B3LYP-D4/C-PCM with no outer waters gives the water-solvated [Hg(CH$_{2}$N$_{5}$)(OH)(H$_{2}$O)] complex (T-shaped, singlet, ligand bound by 1 ring N; ligand, in any protonation state: 5-aminotetrazolate) a Hg–N_ring bond distance of 2.041 Å, a d(Hg–OH) of 1.996 Å and a mercury–water bond length of 2.815 Å.